Calculated properties

## PdSiSe (Pca21), interstitial H
r²SCAN, against HSE06's band edges results
defect formation energy of the +1 hydrogen interstitial at the valence band edge with respect to gaseous H₂: 0.86 eV